crystal  system  method  remark  result
amorphous oxide of Ga and Zn in the atomic ratio 1:2  O atom (bonded to 4 Zn; 2.97 Å from the defect) at an O vacancy (charge 0; the missing O was bonded to 1 Ga and 2 Zn; nearest metals Zn at 1.6 Å, Zn at 1.6 Å, Ga at 1.6 Å, Zn at 3.3 Å and Zn at 3.4 Å)  LAK on r2SCAN geometries  such values missed their lab check; a learned potential made the glass  electric quadrupole coupling constant C_Q of the O-17 nucleus -2.14 MHz
amorphous oxide of Ga and Zn in the atomic ratio 5:1  O atom (bonded to 3 Ga; 2.58 Å from the defect) at interstitial H (charge -1; as a hydroxyl; nearest metals Ga at 2.4 Å, Ga at 2.5 Å, Ga at 2.9 Å, Ga at 3.0 Å and Ga at 3.2 Å)  DFT (r2SCAN)  such values missed their lab check; a learned potential made the glass; metals trap two of the electrons; includes a lasting rearrangement of the glass  electric quadrupole coupling constant C_Q of the O-17 nucleus 3.24 MHz; quadrupolar asymmetry parameter ηQ 0.60